First-principles data

- ScPt2Al4 intermetallic in #62: DFT-r2SCAN plasma frequency 4.06 eV, rms Fermi velocity 4.83 ×10⁵ m/s, resistivity times mean free path 15.5 ×10⁻¹⁶ Ω m², lowest plasma frequency 2.09 eV, highest plasma frequency 5.99 eV, resistivity times mean free path along best axis 7.70 ×10⁻¹⁶ Ω m²
- Pd3RhTe8 (palladium rhodium telluride) in #12: r²SCAN+rVV10 plasma frequency 3.79 eV, rms Fermi velocity 6.48 ×10⁵ m/s, resistivity times mean free path 24.6 ×10⁻¹⁶ Ω m², lowest plasma frequency 3.17 eV, highest plasma frequency 4.24 eV, resistivity times mean free path along best axis 20.9 ×10⁻¹⁶ Ω m²
- Sc6Co5Al intermetallic in #71: DFT-r2SCAN plasma frequency 3.35 eV, rms Fermi velocity 3.57 ×10⁵ m/s, resistivity times mean free path 18.7 ×10⁻¹⁶ Ω m², lowest plasma frequency 2.56 eV, highest plasma frequency 3.74 eV, resistivity times mean free path along best axis 14.7 ×10⁻¹⁶ Ω m²
- Cu10GaAl6 intermetallic in #162: DFT-r2SCAN plasma frequency 6.15 eV, rms Fermi velocity 9.35 ×10⁵ m/s, resistivity times mean free path 13.1 ×10⁻¹⁶ Ω m², lowest plasma frequency 6.08 eV, highest plasma frequency 6.18 eV, resistivity times mean free path along best axis 12.7 ×10⁻¹⁶ Ω m²
- La2AgIn intermetallic in #123: DFT-r2SCAN plasma frequency 3.56 eV, rms Fermi velocity 4.09 ×10⁵ m/s, resistivity times mean free path 18.9 ×10⁻¹⁶ Ω m², lowest plasma frequency 3.46 eV, highest plasma frequency 3.60 eV, resistivity times mean free path along best axis 17.6 ×10⁻¹⁶ Ω m²
- Sr2CrReO6 in Fm-3m: r²SCAN+U plasma frequency 2.38 eV, rms Fermi velocity 3.23 ×10⁵ m/s, resistivity times mean free path 28.8 ×10⁻¹⁶ Ω m², spin polarisation of current -100 %
- CoPd2Te2 (cobalt palladium telluride) in #72: DFT-r2SCAN plasma frequency 2.87 eV, rms Fermi velocity 4.07 ×10⁵ m/s, resistivity times mean free path 26.2 ×10⁻¹⁶ Ω m², lowest plasma frequency 2.73 eV, highest plasma frequency 3.14 eV, resistivity times mean free path along best axis 24.5 ×10⁻¹⁶ Ω m²
- La3AgIn2 in P4/mmm: DFT-r2SCAN plasma frequency 3.40 eV, rms Fermi velocity 4.35 ×10⁵ m/s, resistivity times mean free path 21.9 ×10⁻¹⁶ Ω m², lowest plasma frequency 3.35 eV, highest plasma frequency 3.49 eV, resistivity times mean free path along best axis 21.8 ×10⁻¹⁶ Ω m²
- trititanium aluminide in #223: DFT-r2SCAN plasma frequency 2.42 eV, rms Fermi velocity 2.12 ×10⁵ m/s, resistivity times mean free path 18.7 ×10⁻¹⁶ Ω m², spin polarisation of current 32 %
- MnPt5Cu2 intermetallic in #139: DFT-r2SCAN plasma frequency 4.56 eV, rms Fermi velocity 4.44 ×10⁵ m/s, resistivity times mean free path 13.0 ×10⁻¹⁶ Ω m², lowest plasma frequency 3.79 eV, highest plasma frequency 4.90 eV, resistivity times mean free path along best axis 11.1 ×10⁻¹⁶ Ω m²
- Dy4Ni2InGe4 (dysprosium nickel indium germanide) in #12: DFT-r2SCAN plasma frequency 2.53 eV, rms Fermi velocity 4.09 ×10⁵ m/s, resistivity times mean free path 33.2 ×10⁻¹⁶ Ω m², lowest plasma frequency 2.16 eV, highest plasma frequency 2.92 eV, resistivity times mean free path along best axis 26.0 ×10⁻¹⁶ Ω m²
- Cu3Au4Al2 intermetallic in #12: DFT-r2SCAN plasma frequency 8.19 eV, rms Fermi velocity 11.8 ×10⁵ m/s, resistivity times mean free path 8.76 ×10⁻¹⁶ Ω m², lowest plasma frequency 7.83 eV, highest plasma frequency 8.65 eV, resistivity times mean free path along best axis 7.98 ×10⁻¹⁶ Ω m²
- Ti3Rh2Zn intermetallic in #164: DFT-r2SCAN plasma frequency 4.19 eV, rms Fermi velocity 3.66 ×10⁵ m/s, resistivity times mean free path 10.7 ×10⁻¹⁶ Ω m², lowest plasma frequency 3.77 eV, highest plasma frequency 4.38 eV, resistivity times mean free path along best axis 10.1 ×10⁻¹⁶ Ω m²
- scandium in #166: DFT-r2SCAN plasma frequency 2.23 eV, rms Fermi velocity 2.49 ×10⁵ m/s, resistivity times mean free path 25.5 ×10⁻¹⁶ Ω m², lowest plasma frequency 1.21 eV, highest plasma frequency 2.60 eV, resistivity times mean free path along best axis 18.9 ×10⁻¹⁶ Ω m²
- HfGa2 intermetallic in #65: DFT-r2SCAN plasma frequency 4.33 eV, rms Fermi velocity 6.76 ×10⁵ m/s, resistivity times mean free path 18.7 ×10⁻¹⁶ Ω m², lowest plasma frequency 3.58 eV, highest plasma frequency 4.76 eV, resistivity times mean free path along best axis 14.4 ×10⁻¹⁶ Ω m²
- La2Ir4ZnSn3 in P-4m2: DFT-r2SCAN plasma frequency 3.43 eV, rms Fermi velocity 3.84 ×10⁵ m/s, resistivity times mean free path 17.7 ×10⁻¹⁶ Ω m², lowest plasma frequency 2.78 eV, highest plasma frequency 3.70 eV, resistivity times mean free path along best axis 15.9 ×10⁻¹⁶ Ω m²
- FeNi12Zn3 intermetallic in #123: DFT-r2SCAN plasma frequency 4.86 eV, rms Fermi velocity 3.83 ×10⁵ m/s, resistivity times mean free path 10.2 ×10⁻¹⁶ Ω m², lowest plasma frequency 4.44 eV, highest plasma frequency 5.06 eV, resistivity times mean free path along best axis 9.27 ×10⁻¹⁶ Ω m²
- TiVCAs in #186: DFT-r2SCAN plasma frequency 2.42 eV, rms Fermi velocity 3.73 ×10⁵ m/s, resistivity times mean free path 33.9 ×10⁻¹⁶ Ω m², lowest plasma frequency 2.32 eV, highest plasma frequency 2.61 eV, resistivity times mean free path along best axis 33.9 ×10⁻¹⁶ Ω m²
- PtRh2Te6 (platinum rhodium telluride) in #162: r²SCAN+rVV10 plasma frequency 4.68 eV, rms Fermi velocity 7.52 ×10⁵ m/s, resistivity times mean free path 18.3 ×10⁻¹⁶ Ω m², lowest plasma frequency 3.87 eV, highest plasma frequency 5.04 eV, resistivity times mean free path along best axis 16.0 ×10⁻¹⁶ Ω m²
- Mg2NiRhP2 (magnesium nickel rhodium phosphide) in #72: DFT-r2SCAN plasma frequency 2.91 eV, rms Fermi velocity 3.26 ×10⁵ m/s, resistivity times mean free path 21.1 ×10⁻¹⁶ Ω m², lowest plasma frequency 2.48 eV, highest plasma frequency 3.26 eV, resistivity times mean free path along best axis 17.4 ×10⁻¹⁶ Ω m²
- Cu5Au2Zn intermetallic in #139: DFT-r2SCAN plasma frequency 8.10 eV, rms Fermi velocity 10.9 ×10⁵ m/s, resistivity times mean free path 8.32 ×10⁻¹⁶ Ω m², lowest plasma frequency 7.61 eV, highest plasma frequency 8.33 eV, resistivity times mean free path along best axis 7.82 ×10⁻¹⁶ Ω m²
- TiPd6Tl intermetallic in #123: DFT-r2SCAN plasma frequency 3.34 eV, rms Fermi velocity 4.71 ×10⁵ m/s, resistivity times mean free path 24.8 ×10⁻¹⁶ Ω m², lowest plasma frequency 2.67 eV, highest plasma frequency 3.62 eV, resistivity times mean free path along best axis 21.5 ×10⁻¹⁶ Ω m²
- BiSc3Te2 (bismuth scandium telluride) in #139: r²SCAN+rVV10 plasma frequency 4.34 eV, rms Fermi velocity 5.48 ×10⁵ m/s, resistivity times mean free path 15.0 ×10⁻¹⁶ Ω m², lowest plasma frequency 4.33 eV, highest plasma frequency 4.35 eV, resistivity times mean free path along best axis 14.9 ×10⁻¹⁶ Ω m²
- CsScCl3 (cesium scandium chloride) in #194: r²SCAN+rVV10 plasma frequency 2.24 eV, rms Fermi velocity 3.89 ×10⁵ m/s, resistivity times mean free path 54.2 ×10⁻¹⁶ Ω m², lowest plasma frequency 0.76 eV, highest plasma frequency 3.73 eV, resistivity times mean free path along best axis 24.8 ×10⁻¹⁶ Ω m²
- LaBi2F11 (lanthanum bismuth fluoride) in #72: DFT-r2SCAN plasma frequency 0.77 eV, rms Fermi velocity 2.26 ×10⁵ m/s, resistivity times mean free path 199 ×10⁻¹⁶ Ω m², lowest plasma frequency 0.33 eV, highest plasma frequency 1.20 eV, resistivity times mean free path along best axis 89.9 ×10⁻¹⁶ Ω m²
- Ti2Pt3Cu3 intermetallic in #155: DFT-r2SCAN plasma frequency 3.08 eV, rms Fermi velocity 3.81 ×10⁵ m/s, resistivity times mean free path 22.0 ×10⁻¹⁶ Ω m², lowest plasma frequency 2.58 eV, highest plasma frequency 3.30 eV, resistivity times mean free path along best axis 19.1 ×10⁻¹⁶ Ω m²
- ZnGa5Al6 intermetallic in #12: DFT-r2SCAN plasma frequency 10.49 eV, rms Fermi velocity 14.1 ×10⁵ m/s, resistivity times mean free path 6.67 ×10⁻¹⁶ Ω m², lowest plasma frequency 10.38 eV, highest plasma frequency 10.70 eV, resistivity times mean free path along best axis 6.40 ×10⁻¹⁶ Ω m²
- CaY3Co intermetallic in #221: DFT-r2SCAN plasma frequency 2.32 eV, rms Fermi velocity 2.20 ×10⁵ m/s, resistivity times mean free path 22.4 ×10⁻¹⁶ Ω m²
- Y5Cu4Zn intermetallic in #123: DFT-r2SCAN plasma frequency 4.49 eV, rms Fermi velocity 5.45 ×10⁵ m/s, resistivity times mean free path 13.5 ×10⁻¹⁶ Ω m², lowest plasma frequency 4.10 eV, highest plasma frequency 4.68 eV, resistivity times mean free path along best axis 12.4 ×10⁻¹⁶ Ω m²
- Ti6MnAs2 (titanium manganese arsenide) in #189: DFT-r2SCAN plasma frequency 2.50 eV, rms Fermi velocity 2.44 ×10⁵ m/s, resistivity times mean free path 21.3 ×10⁻¹⁶ Ω m², lowest plasma frequency 1.67 eV, highest plasma frequency 3.63 eV, resistivity times mean free path along best axis 10.6 ×10⁻¹⁶ Ω m²
- MgTiPtZn intermetallic in #216: DFT-r2SCAN plasma frequency 2.63 eV, rms Fermi velocity 2.65 ×10⁵ m/s, resistivity times mean free path 23.1 ×10⁻¹⁶ Ω m²
- Hf3Rh2PdGaAl2 in #38: DFT-r2SCAN plasma frequency 3.22 eV, rms Fermi velocity 3.83 ×10⁵ m/s, resistivity times mean free path 21.1 ×10⁻¹⁶ Ω m², lowest plasma frequency 1.72 eV, highest plasma frequency 5.01 eV, resistivity times mean free path along best axis 10.2 ×10⁻¹⁶ Ω m²